DFT results

| crystal | theory | RMS atomic displacement (Li, a axis, 298 K) [Å] | root mean square displacement (RMSD) of Li along the crystallographic b axis at 298 K [Å] | 298 K rms displacement ⟨u_c²⟩^(1/2) of lithium atoms [Å] | RMS atomic displacement (Sn, a axis, 298 K) [Å] | root mean square displacement (RMSD) of Sn along the crystallographic b axis at 298 K [Å] | 298 K rms displacement ⟨u_c²⟩^(1/2) of tin atoms [Å] |
|---|---|---|---|---|---|---|---|
| β-SnLi$_{2}$O$_{3}$ | r2SCAN meta-GGA | 0.155 | 0.168 | 0.142 | 0.062 | 0.062 | 0.076 |